Computed values

SiH2CH3 adsorbed on Si-terminated PtSi(011) (axes b < a < c) precovered with 5.1 F per nm², cell cross-section 1.58 nm^2 by optB88-vdW//rev-vdW-DF2 (remark: the same calculation in rev-vdW-DF2 missed its lab check on clean surfaces) => formation energy w.r.t. CH4(g) + SiH4(g) + H2(g) -0.26 eV, E_ads − E_ads(clean surface), positive if weaker 0.54 eV
OH(ads) on (Al,Rh)-terminated RhAl(110) with Al(CH3)(ads) already present at 5.9 nm⁻², cell cross-section 1.01 nm^2 by r2SCAN+rVV10//rev-vdW-DF2 (remark: the same calculation in rev-vdW-DF2 missed its lab check on clean surfaces; the surface itself rearranges) => E_f (vs. H2O(g), H2(g)) -0.57 eV, E_ads − E_ads(clean surface), positive if weaker 0.18 eV
fluorine-on-oxygen substitutional defect in amorphous indium-gallium-zinc oxide (In:Ga:Zn molar ratio of 3:1:2), replacing O that was bonded to In at 2.08, 2.16, 2.20 and 2.28 Å, Fermi energy at the conduction band edge, with respect to ½F2 and ½O2 by HISS (remark: a learned potential made the glass; not checked against measurements; one site in one model) => defect formation energy, q = +1 -0.44 eV
interstitial H near the interface of SiO2 on Si(001), 2.7 Å into the amorphous SiO2 from interface 1, bonded to 1 O at charge +1, bonded to 1 Si at charge -1, Fermi level at the VBM of Si, against H2 molecules by HISS (remark: one site in one model; not checked against measurements) => formation energy (q = 0) 2.44 eV, formation energy (q = -1) 3.33 eV
CH2CH2C(O)CHCCCH adsorbed on the Ir (100) facet by optB88-vdW//rev-vdW-DF2 (remark: the same calculation in rev-vdW-DF2 missed its lab check) => formation energy w.r.t. CH4(g) + H2O(g) + H2(g) 6.38 eV
C adsorbed as a single atom on CoAl(110) with Al/Co termination and 6.6 CO units per nm² preadsorbed, cell cross-section 0.91 nm^2 by rev-vdW-DF2 (remark: this method missed its lab check on clean surfaces; the layer rearranges into a higher form than its reference, and a lower one may exist) => E_f (vs. CH4(g), H2(g)) 2.00 eV, E_ads − E_ads(clean surface), positive if weaker 0.52 eV
Ge on Si's site near the interface of HfO2/SiO2 on Si(001), 1.2 Å into the amorphous SiO2 from interface 2, the first interface of SiO2 with HfO2, at a site bonded to 4 O, Fermi level at the VBM of Si, against Ge and Si by HISS (remark: one site in one model; includes a wider rearrangement of the stack; not checked against measurements) => formation energy (q = -1) 5.69 eV, formation energy (q = -2) 5.88 eV
O interstitial near the amorphous HfO2/amorphous InGaZnO4 interface, 3.8 Å into the amorphous HfO2 from interface 1, bonded to 3 Hf at charge +2, bonded to 1 Ga + 2 Hf + 1 In at charge -2, Fermi level at the VBM of amorphous InGaZnO4, against O2 molecules by r²SCAN (remark: one site in one model; its depth differs with its charge; not checked against measurements) => formation energy (q = -2) 2.69 eV
Ni(CO) adsorbed on Al-terminated NiAl(100) by optB88-vdW//rev-vdW-DF2 (remark: the same calculation in rev-vdW-DF2 missed its lab check) => energy of formation from Ni(s), CH4(g), H2O(g) and H2(g) 0.34 eV
V_Ga near the Al2O3/(110)-oriented In0.5Ga0.5As interface, 9.1 Å into the In0.5Ga0.5As from interface 2, the lower (110) face of In0.5Ga0.5As against Al2O3, at a site bonded to 4 As, Fermi level at the VBM of In0.5Ga0.5As, against α-Ga by r²SCAN (remark: one site in one model; not checked against measurements) => formation energy (q = -1) 3.65 eV, formation energy (q = -2) 3.69 eV, formation energy (q = -3) 4.05 eV
Ga_Al near the Al2O3/GaN(0001) interface, 4.8 Å into the amorphous Al2O3 from interface 1, the Ga face, (0001), of GaN against Al2O3, at a site bonded to 4 O, Fermi level at the VBM of GaN, against α-Ga and fcc Al by r²SCAN (remark: one site in one model; not checked against measurements) => formation energy (q = 0) 2.82 eV, formation energy (q = -1) 6.05 eV, formation energy (q = -2) 8.56 eV
CH2N(CH2)CH2 adsorbed on the Pt (111) facet by optB88-vdW//rev-vdW-DF2 (remark: the same calculation in rev-vdW-DF2 missed its lab check) => formation energy w.r.t. CH4(g) + NH3(g) + H2(g) 1.95 eV